PBEsol+D3(BJ)-ATM gives ordered Al0.75In0.25P0.25As0.25Sb0.5 [Amm2] a directionally averaged hole effective mass (harmonic mean) of 0.190 mₑ, a G_Hill of 31.43 GPa, a modulus of elasticity (Hill average) of 81.17 GPa, a Hill-averaged Poisson ratio of 0.291 and an empirically predicted hardness HV of 4.746 GPa. DFT-r2SCAN gives zirconium ruthenium silicide (Zr2RuSi2) [Immm] an a-axis length of 3.834 angstrom, a unit-cell parameter b of 5.283 angstrom, a c-axis lattice parameter of 8.255 angstrom, a density of 6.747 g/cm³, a mean nearest-neighbor separation of 2.562 angstrom and a shortest center-to-vertex distance in the Si coordination polyhedron of 2.394 angstrom. CAM-B3LYP+SOC predicts that ordered Mg0.25Zn0.75S0.5Se0.5 [R3m] has a computed minimum direct band gap of 5.116 eV. DFT-r2SCAN gives Na2K2OSe [P4mm] (under biaxial strain of -1.6% in the (100) plane) (remark: without LO-TO splitting) a highest-frequency Γ mode without LO–TO splitting of 271 cm-1. DFT-HSE06 gives ZrMo2Te6 [P-31m] a computed VBM–CBM gap of 0.00 eV. DFT-PBEsol gives lanthanum niobium sulfide (LaNbS4) [P2/c] (remark: doubtful) an ε∞ (isotropic average) of 11.08 and a mean long-wavelength refractive index of 3.329. DFT-r2SCAN gives titanium tungsten carbide (Ti2W3C5) [Amm2] an average DOS within approximately ±0.2 eV of the Fermi level of 0.646 states/eV per atom. DFT-PBEsol predicts that ordered Mg0.75Cd0.25O [P4/mmm] (in the unit cell of Mg3ZnO4) has a computed VBM–CBM gap of 1.62 eV.